Calculations on a freestanding polar orthorhombic (Pmn2_1) HfO₂ (011) slab with 5 cation layers (indexed on a 3.4 × 5.1 × 3.8 Å cell, 1×2 cell, with 1 × (O²⁻ added on the positive face and O²⁻ taken off on the negative face) per 87 Å² cell) with r²SCAN+rVV10 (remark: not checked against measurements; it may have no barrier to the lower form; only metastable) yield an interlayer relaxation between cation layers 1 and 2 relative to the bulk (numbered from the positive polar surface) of -0.8 %, an interlayer relaxation between cation layers 2 and 3 relative to the bulk (numbered from the positive polar surface) of -0.5 %, an interlayer relaxation between cation layers 3 and 4 relative to the bulk (numbered from the positive polar surface) of 0.3 % and an interlayer relaxation between cation layers 4 and 5 relative to the bulk (numbered from the positive polar surface) of -0.8 %. Calculations on a free-standing (100) film of 7 cation layers cut from tetragonal (P42/nmc) ZrO2 (indexed on a 3.6 × 3.6 × 5.2 Å cell, bare) with r²SCAN+rVV10 (remark: this method missed its lab check) yield a Δd_1,2/d_bulk (cation layers counted from the surface, average of both surfaces) of -29.4 %, a Δd_2,3/d_bulk (cation layers counted from the surface, average of both surfaces) of 23.0 % and a Δd_3,4/d_bulk (cation layers counted from the surface, average of both surfaces) of -5.4 %. Calculations on a free-standing (011) film of 8 cation layers cut from polar orthorhombic (Pca21) Hf0.5Zr0.5O2 (polar axis c, Hf and Zr in alternate planes, at +3% biaxial strain, with 1 × (OH⁻ added on the positive face and H⁺ added on the negative face) per 40 Å² cell) with r²SCAN+rVV10 (remark: not checked against measurements) yield an interlayer relaxation between cation layers 1 and 2 relative to the bulk (numbered from the positive polar surface) of -23.8 %, an interlayer relaxation between cation layers 2 and 3 relative to the bulk (numbered from the positive polar surface) of 11.6 %, an interlayer relaxation between cation layers 3 and 4 relative to the bulk (numbered from the positive polar surface) of -4.2 %, an interlayer relaxation between cation layers 4 and 5 relative to the bulk (numbered from the positive polar surface) of 4.1 %, an interlayer relaxation between cation layers 5 and 6 relative to the bulk (numbered from the positive polar surface) of -4.3 % and an interlayer relaxation between cation layers 6 and 7 relative to the bulk (numbered from the positive polar surface) of 6.9 %.